- Ru4CuAl5 in P4/mmm, (101) surface, 11.8 Å film: r2SCAN work function 3.8 eV